When thermal ALD of iridium films on Ir(111) from IrCl(CO)3, with CH3CH(CH3)OH as the second reactant (doses: 10 Pa for 2 s then 100 Pa for 10 s, with 5 s purges) is calculated with a mean-field microkinetic model on optB88-vdW//rev-vdW-DF2 (worse than guessing on published processes) (remark: this model missed its lab check; the model has no sink for the precursor's carbon, so any that stays limits growth; no growth of Ir; that may be false, as this functional puts deposition too far uphill), the net Ir growth per cycle at 100 °C is 0.00 atoms/nm².
When thermal ALD of IrSi on Si-terminated IrSi(011) (axes b < a < c) from IrF6, then Si2Cl6, then H2 (doses: 10 Pa for 2 s then 100 Pa for 10 s then 100 Pa for 10 s, with 5 s purges) is calculated with a mean-field microkinetic model on rev-vdW-DF2 (worse than guessing on published processes) (remark: this model missed its lab check; saturation is unsure, as dense layers rebuild the surface; no growth of IrSi; that may be false, as this functional puts deposition too far uphill), the net Ir growth per cycle at 100 °C is 0.00 atoms/nm² and the net Si growth per cycle at 100 °C is 0.00 atoms/nm².